Simulation summary

formula & method & remark & transition-state energy relative to the separately adsorbed reactants [eV] \\
\hline
Rh(CH$_{2}$CHCH$_{2}$)$_{3}$ + H → Rh(CH$_{2}$CHCH$_{2}$)$_{2}$ + CH$_{3}$CHCH$_{2}$ reaction with all species adsorbed on Rh(100) & RPBE//rev-vdW-DF2 & a bond is so stretched that an adsorbate may be little more than its pieces; the saddle is only one stage's, and another may be higher; the barrier may be far too high, as the path may not begin at the reactant's lowest pose; the path may not begin at the reactant's pose; DFT didn't follow the whole path; the saddle is mainly another motion than the bond's breaking & 1.08 \\